Computed values

r²SCAN+rVV10 with HSE06 band edges predicts that nitrogen at the tellurium position in AgHg2AlTe4 (space group I-42m) (at the chemical potential limit most favorable to the defect) has a charge-state +1 formation energy (EF at the VB maximum) of 4.91 eV, a charge-state 0 formation energy (EF at the VB maximum) of 4.53 eV and a charge-state -1 formation energy (EF at the VB maximum) of 4.55 eV.

r2SCAN meta-GGA gives a (101) slab of LaNi2B2C (space group I4/mmm) (terminated by half a plane of La, with Ni beneath) an E_vac − EF of 2.14 eV.

r2SCAN meta-GGA gives a (100) slab of LaCuZr2N4 (space group Cmcm) (LaCuZr2N4-terminated, with LaCuZr2N4 beneath, from the bulk band edges) a VBM depth below vacuum of 3.32 eV.

r2SCAN meta-GGA predicts that a (010) slab of orthorhombic Ba2DyCu3O7 (Cu3O4-terminated, with Ba2DyO3 beneath and, on the other side, Ba2DyO3-terminated, with Cu3O4 beneath) has a mean surface excess energy per unit area of 1.14 J/m2 and a half the trace of the mean surface stress tensor (tensile positive) of 2.5 N/m.

r2SCAN meta-GGA gives a (110) slab of AgSnF5 (space group C2/c) (Ag-terminated, with F beneath) a scalar surface stress ½ Tr f (positive if tensile) of 0.0 N/m.

HSE06 hybrid DFT gives tantalum at the hafnium position in polar orthorhombic HfO2 (space group Pca2_1) (remark: shallow levels aren't counted) a highest thermodynamically stable charge state of 1 e.

HSE06 hybrid DFT predicts that a (100) slab of TeO2 (space group C2/c) (O-terminated, with Te beneath, from the bulk band edges) has an electron affinity χ of 3.81 eV.

r2SCAN meta-GGA predicts that a (010) slab of orthorhombic LaScO3 (space group Pnma) (terminated by half a plane of LaO, with O beneath, from the bulk band edges) has an electron affinity χ of 0.08 eV.

r²SCAN with HSE06 band edges gives antisite calcium on the yttrium sublattice in CaY2ZrO6 (space group R3) (Wyck. 3a, frac. coords. 0 0 0.72) a zero-phonon line energy E_ZPL for capture of an electron by the defect with charge 0 of 5.07 eV, a lattice relaxation energy for electron capture by the 0 charge state of 1.04 eV, a mean energy of the phonons coupled to electron capture by a center of charge 0 of 52 meV, a lower limit on the Huang–Rhys factor for electron capture by a center of charge 0 of 19.9, a classical energy barrier to non-radiative electron capture by the defect in charge state 0 of 3.89 eV and a PL band maximum ħω_max for radiative capture of a CBM electron in charge state 0 of 4.03 eV.

r2SCAN meta-GGA gives a randomly mixed alloy of Nb0.5Ti0.5NiP (space group Pnma) a heat of mixing of 1.7 meV/atom, an enthalpic interaction parameter of 0.021 eV per shared site, a spin magnetisation per atom of 0.00 μ_B/atom, a density of 7.03 g cm⁻³ and a relative excess volume V^E/V_Vegard of 0.1 %.

r2SCAN meta-GGA gives a (01-12) slab of Ru2Pt3 (space group R-3m) (Ru-terminated, with Pt beneath) a change in distance of the outermost Ru atoms from the slab midplane on relaxation of -0.24 Å.

r2SCAN meta-GGA gives HfOsP (space group P-62m) a closest Os–P contact distance of 2.45 Å and a closest Hf–P contact distance of 2.66 Å.

r²SCAN+rVV10 gives GaGeCl (space group Cmcm) a computed band gap energy Eg of the free-standing monolayer of 0.82 eV.

HSE06 hybrid DFT gives N on Se's site in CuAlSeS (space group I212121) (remark: further charges may be stable) an ε(0/1−) − Ev of 0.40 eV and an Ec − ε(0/1−) of 2.23 eV.

r2SCAN meta-GGA predicts that a (0001) slab of SrAl2H2 (space group P-3m1) (terminated by half a plane of Sr, with H beneath) has a γ_surf of 0.75 J/m2.

r2SCAN meta-GGA predicts that a (101) slab of MgCo2B2 (space group I4/mmm) (Co-terminated, with B beneath) has an E_vac − EF of 4.32 eV.

r2SCAN meta-GGA gives a randomly mixed alloy of BaZr0.5Bi0.5O3 (space group Pm-3m) a heat of mixing of 8.4 meV/atom, an enthalpic interaction parameter of 0.167 eV per shared site, a density of 7.10 g cm⁻³ and a relative excess volume V^E/V_Vegard of -0.5 %.

DD-RSH-CAM gives nitrogen at the sulfur position in BiCdS2Br (space group C2/m) (4i position, fractional coordinates 0.08, 0, 0.76) an ε(0/1−) − Ev of 0.33 eV and an Ec − ε(0/1−) of 2.54 eV.

r²SCAN+U gives a random alloy of Sr2V0.733Ir0.267O4 (space group I4/mmm) (remark: One of its two starts of the spins gave no result, and may have been far lower, so its energies are only upper limits) a formation energy from the elements of -2.82 eV per atom.

r2SCAN meta-GGA gives Bi12NiO20 (space group I23) a computed energy gap Eg in the insulating spin channel of 2.95 eV.

r2SCAN meta-GGA gives a dilute Al solute in W (space group Im-3m) (remark: it replaces W) an E_sol relative to the pure solute element of 0.01 eV, a ΔH_soln (at solute saturation) of 0.33 eV, a ΔV on adding the solute of -1.5 Å³ per solute atom and a strongest solute–vacancy binding energy among neighboring sites of 0.21 eV.

r²SCAN+rVV10 predicts that MnGeS4 (space group C2/m) has a computed minimum direct band gap of 0.87 eV.

r²SCAN with HSE06 band edges predicts that sulfur at the oxygen position in ScO2 (space group C2/m) (4i position, fractional coordinates 0.4, 0, 0.55) (remark: further charges may be stable) has a no. of unpaired e⁻ (charge +3) of 1, a no. of unpaired e⁻ (charge +2) of 0.00 and a no. of unpaired e⁻ (charge 0) of 0.00.

r2SCAN meta-GGA predicts that a (100) slab of Ca3AsN (space group Pm-3m) (terminated by half a plane of Ca2N, with CaAs beneath, from the bulk band edges) has an electron affinity χ of 1.15 eV.

r²SCAN+rVV10 gives the (131) surface of Sc3Bi2Te (space group C2/m) (ending in Sc3Bi2Te over Sc3Bi2Te) a scalar surface stress ½ Tr f (positive if tensile) of 1.5 N/m.

r²SCAN with HSE06 band edges predicts that antisite germanium on the zinc sublattice in ilmenite-type ZnGeO3 (space group R-3) (at the chemical potential limit most favorable to the defect) has a charge-state +2 formation energy (EF at the VB maximum) of -5.23 eV and a charge-state 0 formation energy (EF at the VB maximum) of 2.22 eV.

r²SCAN with HSE06 band edges gives antisite chlorine on the oxygen sublattice in LiCl·H2O (space group Cmcm) (at the chemical potential limit most favorable to the defect) a formation energy with the Fermi level at midgap of 2.91 eV.

r2SCAN meta-GGA gives a randomly mixed alloy of Co0.75Ga0.25Pt3 (space group Pm-3m) a mean abs. μ_spin in Co spheres of 2.29 Bohr magnetons and a mean abs. μ_spin in Pt spheres of 0.23 Bohr magnetons.

r2SCAN meta-GGA gives a (010) slab of FeAl2 (space group Fddd) (Al-terminated, with Fe beneath) a sphere-integrated magnetisation of the outermost iron atoms of 2.30 Bohr magnetons.

r2SCAN meta-GGA predicts that a (011) slab of Ba3Ge2B6O16 (space group P-1) (terminated by half a plane of Ba, with B beneath) has a γ_surf of 0.67 J/m2.

r²SCAN with HSE06 band edges predicts that a calcium vacancy defect in CaMg3(CO3)4 (space group R32) (remark: further charges may be stable) has an ε(1−/2−) − Ev of 2.49 eV and an Ec − ε(1−/2−) of 4.54 eV.

r²SCAN+rVV10 gives a (001) slab of BiScSe3 (space group P2_1/m) (Se-terminated, with Bi beneath) a computed E_gap at the surface of 1.16 eV.